Calculated properties

[DFT-r2SCAN] tantalum molybdenum nitride (TaMoN) in #129: E_f = -0.89 eV atom⁻¹
[DFT-HSE06] AgCuHgSiS4 in #7: calculated bandgap energy = 1.61 eV